First-principles data

Crystal  Case  Theory  Remark  Energy of the segregated solute minus that of the solute on a substitutional site in bulk Mo [eV]
chromium solute at the Σ9 (114)[1-10] coincidence-site-lattice symmetric tilt boundary in bcc molybdenum  solute on the Mo site 1.9 Å away from the interface plane, boundary area of 0.84 nm² per solute atom  r²SCAN  this method missed its lab check  -0.05